trigonal Ag2 La3 Zn1 (P-3m1) by PBE (remark: doubtful: it includes the strain energy of another functional's geometry) -> energy of mixing from LaZn and LaAg in the Pm-3m structure 9.687 meV/atom